## HfInCuSeS2 [#63]
r2SCAN results
energy offset between the first and second valence bands: 0.07 eV

## InSbO4 [I41md]
r2SCAN results
energy offset between the first and second valence bands: 0.38 eV

## SrI2·6H2O [#150]
r²SCAN+rVV10 results
energy offset between the first and second valence bands: 0.00 eV

## SrGeP2 [#122]
r2SCAN results
energy offset between the first and second valence bands: 1.33 eV